First-principles data

Task: estimate the r²SCAN result for YNi2P2 (space group P4/nmm).
Answer: field gradient Vzz (Y) 0.11 ×10²¹ V/m² and field gradient's asymmetry (Y) 0.00

Task: estimate the r²SCAN+rVV10 result for Nb2S (space group P4/nmm).
Answer: field gradient Vzz (S) 1.13 ×10²¹ V/m², field gradient's asymmetry (S) 0.00, quadrupole coupling size (S) 1.89 MHz and highest NQR line (S) 0.944 MHz

Task: estimate the r²SCAN result for TlPtIO6 (space group P312).
Answer: field gradient Vzz (Tl) -12.2 ×10²¹ V/m², field gradient's asymmetry (Tl) 0.00, field gradient Vzz (I) 8.50 ×10²¹ V/m², field gradient's asymmetry (I) 0.00, quadrupole coupling size (I) 141 MHz and highest NQR line (I) 42.4 MHz

Q: What does r²SCAN+rVV10 give for RbBiBe2Cl8 (space group R-3)?
A: The field gradient Vzz (Rb) is 1.96 ×10²¹ V/m², the field gradient's asymmetry (Rb) is 0.00, the quadrupole coupling size (Rb) is 6.31 MHz, the highest NQR line (Rb) is 3.16 MHz, the field gradient Vzz (Bi) is -1.03 ×10²¹ V/m² and the field gradient's asymmetry (Bi) is 0.00.

Q: What does r²SCAN give for NaRh2GeAs (space group I4mm)?
A: The field gradient Vzz (Ge) is 5.64 ×10²¹ V/m², the field gradient's asymmetry (Ge) is 0.00, the quadrupole coupling size (Ge) is 26.7 MHz, the highest NQR line (Ge) is 4.45 MHz, the field gradient Vzz (As) is 3.87 ×10²¹ V/m² and the field gradient's asymmetry (As) is 0.00.

Task: estimate the r²SCAN+rVV10 result for Ta2NbSe6 (space group C2/m).
Answer: field gradient Vzz (Ta) -14.7 ×10²¹ V/m², field gradient's asymmetry (Ta) 0.11, quadrupole coupling size (Ta) 1127 MHz, highest NQR line (Ta) 241 MHz, field gradient Vzz (Nb) -6.32 ×10²¹ V/m² and field gradient's asymmetry (Nb) 0.70

Task: estimate the r²SCAN result for LaY2Cu6 (space group P6/mmm).
Answer: field gradient Vzz (La) 4.27 ×10²¹ V/m², field gradient's asymmetry (La) 0.00, quadrupole coupling size (La) 21.3 MHz, highest NQR line (La) 4.56 MHz, field gradient Vzz (Y) -2.98 ×10²¹ V/m² and field gradient's asymmetry (Y) 0.00

Task: estimate the r²SCAN+rVV10 result for Na2PmYTe4 (space group P2/m).
Answer: field gradient Vzz (Y) -0.40 ×10²¹ V/m² and field gradient's asymmetry (Y) 0.76

Task: estimate the r²SCAN result for Ba5Mg4Ga (space group P4/mmm).
Answer: field gradient Vzz (Ga) -1.91 ×10²¹ V/m², field gradient's asymmetry (Ga) 0.00, quadrupole coupling size (Ga) 7.90 MHz and highest NQR line (Ga) 3.95 MHz

Task: estimate the r²SCAN result for Ba3AlO5 (space group I4/mcm).
Answer: field gradient Vzz (Al) -1.22 ×10²¹ V/m², field gradient's asymmetry (Al) 0.00, quadrupole coupling size (Al) 4.33 MHz and highest NQR line (Al) 1.30 MHz

Q: What does r²SCAN+rVV10 give for CaLa2BiN (space group P4/mmm)?
A: The field gradient Vzz (Ca) is -7.31 ×10²¹ V/m², the field gradient's asymmetry (Ca) is 0.00, the quadrupole coupling size (Ca) is 7.21 MHz, the highest NQR line (Ca) is 1.54 MHz, the field gradient Vzz (La) is -31.1 ×10²¹ V/m² and the field gradient's asymmetry (La) is 0.06.

Q: What does r²SCAN give for Sc8PdZn2 (space group C2/m)?
A: The field gradient Vzz (Pd) is -4.84 ×10²¹ V/m², the field gradient's asymmetry (Pd) is 0.55, the quadrupole coupling size (Pd) is 77.3 MHz, the highest NQR line (Pd) is 22.0 MHz, the field gradient Vzz (Zn) is -4.23 ×10²¹ V/m² and the field gradient's asymmetry (Zn) is 0.29.

Q: What does r²SCAN+rVV10 give for La4N2Te3 (space group Pnma)?
A: The field gradient Vzz (N) is -1.20 ×10²¹ V/m², the field gradient's asymmetry (N) is 0.36, the quadrupole coupling size (N) is 0.594 MHz and the highest NQR line (N) is 0.500 MHz.

Q: What does r²SCAN+rVV10 give for KRe4O8F13 (space group C2)?
A: The field gradient Vzz (K) is -0.48 ×10²¹ V/m², the field gradient's asymmetry (K) is 0.76, the quadrupole coupling size (K) is 0.694 MHz and the highest NQR line (K) is 0.379 MHz.

Q: What does r²SCAN give for Ti3Cu2In2 (space group Cmmm)?
A: The field gradient Vzz (Cu) is 4.82 ×10²¹ V/m², the field gradient's asymmetry (Cu) is 0.79, the quadrupole coupling size (Cu) is 25.7 MHz, the highest NQR line (Cu) is 14.1 MHz, the field gradient Vzz (In) is -10.7 ×10²¹ V/m² and the field gradient's asymmetry (In) is 0.82.

Q: What does r²SCAN give for NbRuPtGa (space group I-4m2)?
A: The field gradient Vzz (Nb) is -2.78 ×10²¹ V/m², the field gradient's asymmetry (Nb) is 0.00, the quadrupole coupling size (Nb) is 21.5 MHz, the highest NQR line (Nb) is 3.58 MHz, the field gradient Vzz (Ru) is -2.17 ×10²¹ V/m² and the field gradient's asymmetry (Ru) is 0.00.

Q: What does r²SCAN give for TlTiVO6 (space group P42nm)?
A: The field gradient Vzz (Tl) is -16.9 ×10²¹ V/m², the field gradient's asymmetry (Tl) is 0.78, the field gradient Vzz (Ti) is 0.91 ×10²¹ V/m², the field gradient's asymmetry (Ti) is 0.32, the quadrupole coupling size (Ti) is 5.44 MHz and the highest NQR line (Ti) is 1.15 MHz.

Task: estimate the r²SCAN+rVV10 result for Cs2TaBr5Cl (space group I4mm).
Answer: field gradient Vzz (Cs) -2.03 ×10²¹ V/m², field gradient's asymmetry (Cs) 0.66, quadrupole coupling size (Cs) 0.169 MHz, highest NQR line (Cs) 0.034 MHz, field gradient Vzz (Ta) 16.3 ×10²¹ V/m² and field gradient's asymmetry (Ta) 0.00

Q: What does r²SCAN+rVV10 give for Ag2Te2Se5 (space group Ima2)?
A: The field gradient Vzz (Ag) is 10.5 ×10²¹ V/m² and the field gradient's asymmetry (Ag) is 0.41.

Task: estimate the r²SCAN+rVV10 result for Fr3Bi2Cl9 (space group P-3m1).
Answer: field gradient Vzz (Bi) -4.50 ×10²¹ V/m², field gradient's asymmetry (Bi) 0.00, quadrupole coupling size (Bi) 45.9 MHz and highest NQR line (Bi) 7.65 MHz

Q: What does r²SCAN+U give for FeGaTeO6 (space group P-31c)?
A: The field gradient Vzz (Te) is 2.83 ×10²¹ V/m², the field gradient's asymmetry (Te) is 0.00, the field gradient Vzz (O) is -11.2 ×10²¹ V/m², the field gradient's asymmetry (O) is 0.84, the quadrupole coupling size (O) is 6.96 MHz and the highest NQR line (O) is 1.89 MHz.

Q: What does r²SCAN+rVV10 give for C16H10O10Zn2 (space group P-1)?
A: The field gradient Vzz (Zn) is -2.65 ×10²¹ V/m², the field gradient's asymmetry (Zn) is 0.64, the quadrupole coupling size (Zn) is 7.81 MHz and the highest NQR line (Zn) is 2.19 MHz.

Task: estimate the r²SCAN+U result for strontium iron niobate (space group P4/mmm).
Answer: field gradient Vzz (Sr) -2.30 ×10²¹ V/m², field gradient's asymmetry (Sr) 0.66, quadrupole coupling size (Sr) 17.0 MHz, highest NQR line (Sr) 2.72 MHz, field gradient Vzz (Fe) -4.34 ×10²¹ V/m² and field gradient's asymmetry (Fe) 0.00

Task: estimate the r²SCAN result for ZrCuGaAl (space group Pmmm).
Answer: field gradient Vzz (Zr) 2.13 ×10²¹ V/m², field gradient's asymmetry (Zr) 0.65, quadrupole coupling size (Zr) 9.08 MHz, highest NQR line (Zr) 2.55 MHz, field gradient Vzz (Cu) 3.08 ×10²¹ V/m² and field gradient's asymmetry (Cu) 0.36

Task: estimate the r²SCAN result for Sc2GeO5 (space group C2/c).
Answer: field gradient Vzz (Ge) 2.69 ×10²¹ V/m², field gradient's asymmetry (Ge) 0.87, quadrupole coupling size (Ge) 12.7 MHz and highest NQR line (Ge) 1.99 MHz

Task: estimate the r²SCAN result for Zr5ZnSi3 (space group P63/mcm).
Answer: field gradient Vzz (Zn) -2.49 ×10²¹ V/m², field gradient's asymmetry (Zn) 0.00, quadrupole coupling size (Zn) 7.36 MHz, highest NQR line (Zn) 2.21 MHz, field gradient Vzz (Si) 1.91 ×10²¹ V/m² and field gradient's asymmetry (Si) 0.99

Q: What does r²SCAN give for ordered Ba0.75Ca0.25B6 (space group P4/mmm)?
A: The field gradient Vzz (Ca) is -0.06 ×10²¹ V/m², the field gradient's asymmetry (Ca) is 0.00, the quadrupole coupling size (Ca) is 0.062 MHz and the highest NQR line (Ca) is 0.013 MHz.

Task: estimate the r²SCAN result for Ba2Ni2Ge2N (space group C2/m).
Answer: field gradient Vzz (Ba) 8.04 ×10²¹ V/m², field gradient's asymmetry (Ba) 0.49, quadrupole coupling size (Ba) 45.9 MHz, highest NQR line (Ba) 23.9 MHz, field gradient Vzz (Ni) -2.26 ×10²¹ V/m² and field gradient's asymmetry (Ni) 0.46

Q: What does r²SCAN+U give for nickel metavanadate (space group C2/m)?
A: The field gradient Vzz (Ni) is -7.90 ×10²¹ V/m², the field gradient's asymmetry (Ni) is 0.06, the quadrupole coupling size (Ni) is 31.0 MHz, the highest NQR line (Ni) is 15.5 MHz, the field gradient Vzz (V) is 5.64 ×10²¹ V/m² and the field gradient's asymmetry (V) is 0.29.

Q: What does r²SCAN+rVV10 give for C12H12Cl6Cu2Zr (space group P21/m)?
A: The field gradient Vzz (Zr) is 1.68 ×10²¹ V/m², the field gradient's asymmetry (Zr) is 0.92, the quadrupole coupling size (Zr) is 7.16 MHz and the highest NQR line (Zr) is 1.92 MHz.

Task: estimate the r²SCAN result for HfTiInC (space group P63mc).
Answer: field gradient Vzz (C) 0.26 ×10²¹ V/m² and field gradient's asymmetry (C) 0.00

Task: estimate the r²SCAN+rVV10 result for Y3InSe2 (space group Immm).
Answer: field gradient Vzz (In) 13.6 ×10²¹ V/m², field gradient's asymmetry (In) 0.42, quadrupole coupling size (In) 253 MHz, highest NQR line (In) 41.6 MHz, field gradient Vzz (Se) 1.17 ×10²¹ V/m² and field gradient's asymmetry (Se) 0.20